First-principles data

PdTe2Br6 (P-1), under an applied pressure of 2 GPa by rVV10 => volume 30 Å³/atom
MnFe8Ni3 (Pmmm), at 5 GPa by r²SCAN => magnetic moment 2.3 μB/atom
Nb4Fe2NiPtSn4 (I-4) by HSE => volume 18 Å³/atom
Ti2Fe (I4/mmm), +1% isotropic strain within the (110) plane by r²SCAN => lattice constant a 2.976 Å, lattice constant c 9.634 Å, density 5.902 g/cm³, mean distance to the nearest neighbour 2.544 Å, shortest distance from Fe to its first shell of neighbours 2.544 Å, longest distance from Fe to its first shell of neighbours 2.579 Å
VSn4Te10 (P-3m1), -3% [11-20] uniaxial strain, lateral dimensions fixed by HISS => calculated band gap 0.0 eV
Y2CoPdC (P4/mmm), +2% isotropic strain within the (001) plane by DFT-LDA => density of states within about 0.2 eV of the Fermi level 0.481 states/eV per atom
triiron aluminide (Fe3Al) (I4/mmm), -1% isotropic strain within the (001) plane by PBEsol+DMFT => calculated band gap 0.0 eV [experimental value: unstrained Fe3Al (Fm-3m): band gap 0 eV (metallic, no gap)]
V4Fe5Ge (P4/mmm) by OFR2 => magnetic moment 0.4 μB/atom
AgCuZnSiS4 (I-4) by GGA-PBEsol => hole mass (harmonic mean over directions) 0.461 m_e
Ir3Se2Te4 (C2/m), +1.5% [100] uniaxial strain, lateral dimensions fixed by r²SCAN => density of states within about 0.2 eV of the Fermi level 0.180 states/eV per atom, energy relative to the unstrained cell 3.521 meV/atom, uniaxial stress, positive in tension 3.278 GPa
KFeO3 (R-3) by r²SCAN => volume 13 Å³/atom
InCrO2 (C2/m) by SCAN+rVV10 => magnetic moment 0.0 μB/atom
Ga5As2Sb3 (R3m), +1.5% biaxial strain in the (0001) plane, other dimensions held by GGA-PBEsol => density of states within about 0.2 eV of the Fermi level 0.044 states/eV per atom, energy relative to the unstrained cell 4.642 meV/atom, mean in-plane stress, positive in tension 1.956 GPa
Mn3FePt2 (P4/mmm) by r²SCAN => density of states within about 0.2 eV of the Fermi level 0.527 states/eV per atom, spin polarisation near the Fermi level -28.40 %, largest spin moment on one atom 3.971 μB
Sb4SSe3Te2 (R3m) by r2SCAN+D3(BJ) => hole mass (harmonic mean over directions) 0.519 m_e
In3Ga5Sb5As3 (Pmm2), +1% isotropic strain within the (100) plane by GGA-PBEsol => energy relative to the unstrained cell 1.819 meV/atom, mean in-plane stress, positive in tension 1.014 GPa